Computed values

NaTaTeS (#160)
functional: r2SCAN
density: 7.15 g/cm³
energy above competing phases: 93 meV/atom
cohesive energy: 4.51 eV/atom

ScHCl (#166)
functional: r2SCAN
density: 2.82 g/cm³
energy above competing phases: -73 meV/atom
cohesive energy: 4.12 eV/atom
states at Fermi level: 0.19 per eV per atom

Ag₅Pb₂O₆ (silver lead oxide) (#162)
functional: r2SCAN
density: 8.80 g/cm³
energy above competing phases: -10 meV/atom
cohesive energy: 3.42 eV/atom
states at Fermi level: 0.10 per eV per atom

Th₂CPo (#166)
functional: r2SCAN+rVV10
density: 11.13 g/cm³
energy above competing phases: -86 meV/atom
cohesive energy: 6.53 eV/atom
states at Fermi level: 0.18 per eV per atom

indium monosulfide (#58)
functional: r2SCAN
density: 4.88 g/cm³
measured: density 5.2 g/cm³ (orthorhombic, 298 K)

barium cyanamide (#160)
functional: r2SCAN
density: 3.63 g/cm³
energy above competing phases: 41 meV/atom
cohesive energy: 5.71 eV/atom
measured: BaCN2 (orthorhombic, Pn21a or Pnma): density 3.11 g/cm³ (single crystal, X-ray density, X-ray diffraction)

SbAsO₃ (#33)
functional: r2SCAN+rVV10
density: 4.85 g/cm³
energy above competing phases: 25 meV/atom
cohesive energy: 4.25 eV/atom

Sr₂AsCl (#166)
functional: r2SCAN
density: 3.79 g/cm³
energy above competing phases: 14 meV/atom